Computed values

MnCo3 in I4/mmm / r²SCAN / atomic volume 12 A^3/atom
LiMgNbO4 in Imma / r²SCANh / atomic volume 11 A^3/atom